[rev-vdW-DF2] the reaction Ti(N(CH3)2)Cl2* → TiCl2* + N(CH3)2* on Si-terminated C49-TiSi2(021) (axes a < c < b): TS Ti···N distance (bond cleavage) = 2.95 Å, abs(ν_imag) at the TS, rigid slab = 58 1/cm, Bader charge on the adsorbate in the transition state (net) = -0.42 e, ZPE difference between transition state and initial state = -0.02 eV